DFT results

Calculations on a F atom occupying an O lattice site (F_O) (site 4 of 4) in KSO4 [P-1] (1 of 16 replaced) with r2SCAN yield a net μ_spin per cell of 1 μ_B and a largest atomic spin magnetic moment of 0.424 μ_B.